substrate-free Hf₀.₅Zr₀.₅O₂ film with a thickness of 6 cation layers, cut parallel to the (011) plane of the polar Pca21 crystal, polar axis c, Hf and Zr in alternate planes, with 1 × (OH⁻ added on the positive face and H⁺ added on the negative face) per 37 Å² cell | r²SCAN on r²SCAN+rVV10 geometries (remark: not checked against measurements; sensitive to the arrangement of H) | vacuum level of the positively polarized surface relative to the negatively polarized surface: 1.11 eV
a free-standing (001) film of 6 cation layers cut from polar orthorhombic (Pca21) ZrO2, polar axis c, 1×2 cell, with 3 × (OH⁻ added on the positive face and H⁺ added on the negative face) per 53 Å² cell | HSE06 on r²SCAN+rVV10 geometries (remark: not checked against measurements; sensitive to the arrangement of H) | vacuum level of the positively polarized surface relative to the negatively polarized surface: 0.57 eV